gaseous TaO2I, name: iododioxotantalum; ωB97X-D3(BJ); harmonic wavenumber (mode 1 of 6 in ascending order) 121 cm-1; harmonic wavenumber (mode 2 of 6 in ascending order) 146 cm-1; harmonic wavenumber (mode 3 of 6 in ascending order) 220 cm-1; harmonic wavenumber (mode 4 of 6 in ascending order) 346 cm-1; harmonic wavenumber (mode 5 of 6 in ascending order) 969 cm-1; harmonic wavenumber (mode 6 of 6 in ascending order) 1032 cm-1
anatase TiO2 (I41/amd, No. 141), erbium atom occupying a titanium lattice site (Er_{Ti}); r2SCAN (remark: this charge state isn't settled); Bader charge of the Er atom (defect charge +3) 2.22 e; Bader charge of the Er atom (defect charge +1) 2.20 e
amorphous In-Zn-O with In:Zn = 1:5, O atom (neighbours Zn at 1.91 Å (which has 4 O), Zn at 1.91 Å (4 O), In at 2.07 Å (6 O); H at 2.29 Å; 2.29 Å from the defect) at interstitial H (charge 0; as H on metal; nearest metals Zn at 1.8 Å, In at 2.0 Å, Zn at 2.8 Å, Zn at 2.9 Å and Zn at 3.0 Å); HSE06 on r2SCAN geometries (remark: a learned potential made the glass; the structure isn't a minimum in HSE06; this form is never the stable one in HSE06); net s spin on the atom (in its PAW sphere) 0.005 electrons; net p spin on the atom (in its PAW sphere) 0.124 electrons
amorphous In-Zn-O with In:Zn = 1:3, O atom (bonded to 1 In and 3 Zn; 2.74 Å from the defect) at an O vacancy holding two H (charge 0; as two H on metals; the missing O was bonded to 1 In and 3 Zn; nearest metals Zn at 1.9 Å, Zn at 2.1 Å, Zn at 2.2 Å, In at 2.3 Å and Zn at 3.0 Å); LAK on r2SCAN geometries (remark: such values missed their lab check; a learned potential made the glass); quadrupole coupling C_Q of ¹⁷O -1.97 MHz
IrO(CH2CHCH2) adsorbed on Ir(111); r2SCAN+rVV10//rev-vdW-DF2 (remark: the same calculation in rev-vdW-DF2 missed its lab check); formation energy (against Ir(s), CH4(g), H2O(g) and H2(g)) 3.74 eV
amorphous Ga2O3, O atom (bonded to 3 Ga; 3.15 Å from the defect) at an O vacancy (charge +2; the missing O was bonded to 3 Ga; nearest metals Ga at 2.4 Å, Ga at 2.5 Å, Ga at 2.6 Å, Ga at 3.5 Å and Ga at 3.5 Å); LAK on r2SCAN geometries (remark: such values missed their lab check; a learned potential made the glass; includes a lasting rearrangement of the glass); quadrupole coupling C_Q of ¹⁷O 5.87 MHz
amorphous SiO2 slab with 4.1 Si-bound CH3 groups per nm² of surface, etch step (*O)3Si(CH3) + HCl(g) → (*O)3SiCl + CH4(g) (HCl replacing CH3), reacting Si initially has nearest neighbors O at 1.62, 1.64 and 1.67 Å and C at 1.85 Å and loses its bond to the one at 1.85 Å, 1.45 nm² cell; r2SCAN+rVV10 (remark: may include the release of crowding strain; one patch of a glass that a learned potential made; one site of one small amorphous model); length of the new Si-Cl bond in the product 2.05 Å
polar orthorhombic (Pca21) ZrO2 with Ce on 12.5% of the cation sites, with the dopants clustered on neighbouring sites, stress-free, Zr28Ce4O64 cell; LDA; mean static permittivity (at fixed strain) 28.1; static permittivity along the long axis a (at fixed strain) 23.4; static permittivity along b (at fixed strain) 29.1; static permittivity along the polar axis c (at fixed strain) 31.7
SiO(C2H2O3)(OH)2²⁻ ion in water solution, tetrahedral, singlet, ligand bound by 1 alcohol O; ligand, in any protonation state: glycolate; ωB97M-V/SMD//B3LYP-D4 with no outer waters; HOMO energy -9.274 eV; LUMO energy (may be a diffuse state) 0.927 eV; continuum solvation energy -855.0 kJ/mol; dipole moment (about the center of mass) 6.18 D
H_i in amorphous In2O3, +1 charge state, OH with O bonded to In×2 (2.10/2.13 Å), d(H···O) = 1.99 Å to the next O; r2SCAN (remark: a learned potential made the glass; this method's wavenumbers just missed their lab check); harmonic O-H stretch wavenumber 3386 cm-1; O-H bond length 0.983 Å; Bader charge of H 0.64 e
Al2Ti (Cmmm), with the a axis shorter than b; r2SCAN (remark: not checked against measurements); ballistic conductance per area (across the (001) plane) 0.328 ×10¹⁵ S/m²; ballistic conductance per area (across the (100) plane) 0.474 ×10¹⁵ S/m²; ballistic conductance per area (across the (010) plane) 0.402 ×10¹⁵ S/m²; ballistic conductance per area (across the (110) plane) 0.460 ×10¹⁵ S/m²; ballistic conductance per area (across the (101) plane) 0.423 ×10¹⁵ S/m²; ballistic conductance per area (across the (011) plane) 0.336 ×10¹⁵ S/m²
rearranged form of fluorinated wurtzite ZnO(10-10), with F, after adsorbing 0.7 HF per nm², removal of one surface atom as ZnF2(g), 1.34 nm² cell; rev-vdW-DF2//r2SCAN+rVV10 (remark: not checked against measurements; a rebuilt layer, which a real surface needn't reach; an upper bound); removal energy (at the easiest site found, with any ligands taken from the surface) 2.87 eV
BN (F-43m, No. 216), iron atom occupying a boron lattice site (Fe_{B}), N_defect = 1e20 cm^-3, charge state +1, free-carrier scattering omitted; r2SCAN + T-matrix and Boltzmann transport (remark: this method missed its lab check on dopants that give free carriers; the defect's scattering is probably a little low); lattice thermal conductivity at 200 K 579 W/(m K); lattice thermal conductivity at 400 K 320 W/(m K); lattice thermal conductivity at 600 K 266 W/(m K)
process BiF4(g) + e⁻ → BiF3(g) + F⁺(g) + 2e⁻; ωB97M-V//ωB97X-D3(BJ) (remark: not checked against measurements); thermochemical threshold energy at 0 K 18.38 eV
wet-etch step in which aqueous H2O2 breaks the Hf-O bond of the HfO2 cluster model Hf(OH)3-OHf(OH)3 while keeping its own O-O bond, explicit solvation by 3 further H2O, 1 mol dm⁻³ etchant, mechanism in which the metal first coordinates the new ligand; ωB97M-V/SMD//B3LYP-D4 (remark: this method missed its lab check; the metal has fewer neighbors than in many solids, so may react far more easily than its film; the metal may hold too few waters; ωB97M-V's barriers on metals are below measured ones; forms with a further bridge, which can be much lower, were left out); gas-phase electronic part of the Gibbs energy barrier at 25 °C 77.9 kJ/mol; continuum solvation part of the Gibbs energy barrier at 25 °C -15.7 kJ/mol; zero-point part of the Gibbs energy barrier at 25 °C -10.2 kJ/mol; thermal enthalpy part of the Gibbs energy barrier at 25 °C -3.3 kJ/mol; entropic (-TΔS) part of the Gibbs energy barrier at 25 °C 5.9 kJ/mol
gaseous Ru(OMe)2⁺, doublet, cation of: dimethoxoruthenium; ωB97X-D3(BJ) (remark: a ground state's spin is unsure); Ru-O distance (center to ligand) 1.718 Å; O-Ru-O angle 180 degrees
clean Pt(111), reaction Hf(NMe2)4 → Hf(NMe2)3* + NMe2* (Hf(NMe2)4 = tetrakis(dimethylamido)hafnium) at a full inhibitor layer of 3-hexyne (bound by hexyne → C6H9* + ½ H2; 3.0 per nm²), less one molecule per cell,, in-plane cell area 1.67 nm²; r2SCAN+rVV10 (remark: not checked against measurements); reaction energy (from the separated reactants to the adsorbed products) 0.38 eV
bare Mo(110), reaction Ru(tmm)(CO)3 → Ru(tmm)(CO)2* + CO* (Ru(tmm)(CO)3 = tricarbonyl(trimethylenemethane)ruthenium) at a full inhibitor layer of bis(dimethylamino)dimethylsilane (bound by SiMe2(NMe2)2 → SiC6H17N2* + ½ H2; 2.0 per nm²), less one molecule per cell,, 1.54 nm² cell; optB88-vdW//r2SCAN+rVV10 (remark: not checked against measurements; the inhibitors move aside, over an unknown barrier); reaction energy (from the separated reactants to the adsorbed products) -4.32 eV
free-standing pristine monolayer InSe; r2SCAN+rVV10; in-plane lattice constant 4.010 Å
gaseous Si(OEt)2, name: diethoxosilicon; ωB97M-V//ωB97X-D3(BJ) (remark: not checked against measurements); vertical ionization energy 9.08 eV; adiabatic ionization energy 8.37 eV
OH-terminated m-HfO2(001) (7.6 bridging OH nm⁻²), surface O atom (bonded to 2 Hf; accepting an H bond from O; 0.3 Å below the surface's top heavy atom; one of 4 alike); r2SCAN+rVV10; shortest bond length O-Hf 1.96 Å; longest bond length O-Hf 2.01 Å; hydrogen-bond length from H to its acceptor (accepted from O) 1.97 Å
thermal atomic layer deposition of Al3Sc from ScCl3, followed by AlCl3 and then H2, on the mixed Al/Sc-terminated Al3Sc(111) surface, doses: 10 Pa for 2 s then 100 Pa for 10 s then 100 Pa for 10 s, with 5 s purges; a mean-field microkinetic model on RPBE//rev-vdW-DF2 (worse than guessing on published processes) (remark: this model missed its lab check; saturation is unsure, as dense layers rebuild the surface; no growth of Al3Sc; that may be false, as this functional puts deposition too far uphill); net Al growth per cycle (200 °C) -0.21 atoms/nm²; net Sc growth per cycle (200 °C) -0.071 atoms/nm²
AlN (P63mc), wurtzite structure, in hydrostatic tension; r2SCAN; hydrostatic tensile stress (at 0.8% mean linear strain) 4.82 GPa; hydrostatic tensile stress (at 2% mean linear strain) 11.2 GPa; hydrostatic tensile stress (at 4% mean linear strain) 19.8 GPa; hydrostatic tensile stress (at 6% mean linear strain) 26.3 GPa; hydrostatic tensile stress (at 8% mean linear strain) 31.1 GPa; hydrostatic tensile stress (at 10% mean linear strain) 34.5 GPa
amorphous Si36O75H6 cell representing SiO2 with one OH per six silicon atoms, reaction Si-O + NH3 → Si-NH2 + H-O of one molecule with one Si-O bond, one typical bond, r = 1.62 Å, θ(Si–O–Si) = 137°, nearest neighbors of attacked Si: 4 O, of leaving O: 2 Si; r2SCAN on r2SCAN+rVV10 geometries (remark: the same calculation in r2SCAN+rVV10 missed its lab check on reaction energies; the glass is a bond-switching model); reaction energy (from the free gas and the empty glass, negative if favourable) 0.90 eV
aqueous conversion of [Co(HO2)(O2)(H2O)4] (octahedral, quintet, ligand bound by 2 O, protonated at O) to [Co(HO2)(O2)(H2O)3] (trigonal bipyramidal, quintet, ligand bound by 2 O, protonated at O), balanced by liquid water; ligand, in any protonation state: peroxide; ωB97M-V/SMD//B3LYP-D4 with no outer waters (remark: not checked against measurements; a ligand is largely a radical, so the oxidation state is only formal); standard Gibbs energy change at 25 °C 13.7 kJ/mol
Al(C2H5)Cl2 dissociation into AlCl2 and C2H5 on the Al-terminated (110) surface of γ-TiAl; harmonic transition-state theory on RPBE//rev-vdW-DF2 (remark: only an estimate, as no saddle converged); log10 of the forward rate constant in s⁻¹ (200 °C) 7.2; log10 of the forward rate constant in s⁻¹ (300 °C) 8.0; log10 of the forward rate constant in s⁻¹ (400 °C) 8.6; log10 of the backward rate constant in s⁻¹ (300 °C, per site at unit coverages) 9.6; log10 of the reaction probability per collision from the gas (300 °C) -1.5
Ag (Fm-3m, No. 225), substitutional gallium atom (Ga_{Ag}); PBEsol + defect scattering theory; residual resistivity in the dilute limit 2.22 μΩ cm per at.%
extra Na atom in borosilicate glass with four B to 15 Si, in charge state +1, E_F = (E_VBM + E_CBM)/2, averaged over the most favourable site per cell; r2SCAN+rVV10 on r2SCAN geometries (remark: not checked against measurements; the glass is a bond-switching model); solution energy (against bulk Na) -1.82 eV; solution energy (against a free Na atom) -2.95 eV
W(CO)(N2) → W(CO) + N2 (gas phase); PBE0-D3(BJ)//ωB97X-D3(BJ) (remark: not checked against measurements; a ground state's spin is unsure); bond dissociation energy at 0 K 1.00 eV
gaseous TiCp(NMe2)3, name: (cyclopentadienyl)tris(dimethylamido)titanium; r2SCAN-D4//ωB97X-D3(BJ) (remark: not checked against measurements); vertical ionization energy 6.57 eV; adiabatic ionization energy 6.30 eV; adiabatic electron affinity 0.41 eV; anion vertical detachment energy 0.71 eV
α-Al2O3 (R-3c), Si on Al's site next to a vacancy of Al, charge 0, spin 1, about C1 symmetry, nucleus: O with 3 Al at 1.87 to 1.94 Å, with the most spin, mean of 2 alike; r2SCAN on HSE06 geometries (remark: in a test radical the isotropic part was over 25% off the all-electron value); isotropic ¹⁷O hyperfine coupling a -45.7 MHz; axial ¹⁷O hyperfine coupling b (A∥ = a + 2b) -55.3 MHz
gas-phase reaction AlH2(NMe2) → AlH(NMe2) + H; a collision-limit estimate on r2SCAN-D4//PBE0-D3(BJ) (remark: not checked against measurements); log10 of an upper bound on the high-pressure rate constant in s⁻¹ (200 °C) -20.7; log10 of an upper bound on the high-pressure rate constant in s⁻¹ (300 °C) -14.1; log10 of an upper bound on the high-pressure rate constant in s⁻¹ (400 °C) -9.5